Calculated properties

1. Mg1 Tl1(0001) slab (R-3m, #166): learned potential, on a structure that it relaxed and DFT didn't machine-learning force field (MLFF) adsorption energy ΔE_ads of Cl at a geometry relaxed only with the MLFF -0.54 eV
2. Al5 Mn4 Sn1(001) slab (P4/nmm, #129): learned potential, on a structure that it relaxed and DFT didn't machine-learning force field (MLFF) adsorption energy ΔE_ads of Cl at a geometry relaxed only with the MLFF -0.46 eV